DFT results

r²SCAN+rVV10 run on (10-17) Ga2Sb2S surface (R-3m) finished: surface energy γ = 0.14 J m⁻²
PBEsol run on Ti3BO (Pnma), (201) surface finished: surface energy γ = 2.50 J m⁻²
r²SCAN+rVV10 run on Mn3AgAsTe2 (Imm2), (105) surface (remark: may be polar) finished: surface energy γ = 0.56 J m⁻²
r2SCAN run on LaCo4B4 (P42/n), (310) surface, no spin finished: surface energy γ = 1.82 J m⁻²
r2SCAN run on (2-1-16) ilmenite-type MgSiO3 surface finished: surface energy γ = 1.34 J m⁻²
r2SCAN run on MgScAlHfO6 (R3), (10-14) surface finished: surface energy γ = 1.58 J m⁻²
r2SCAN run on (001) Na10Ni7Al12O36 surface (C2/m) (remark: may be polar) finished: surface energy γ = 1.78 J m⁻²
r2SCAN run on (011) Ca3LaNi2Co2N4 surface (Cmm2) finished: surface energy γ = 1.33 J m⁻²